DFT results

GaAlN2 (space group Pmc21), (010) surface, 16.3 Å film / DFT (PBE) (remark: doubtful: it includes the strain energy of another functional's geometry) / surface energy σ 1.82 J/m^2